DFT results

Calculations on BaO4Sn3 in P-62c with r2SCAN+rVV10 yield a bulk modulus of 45 GPa.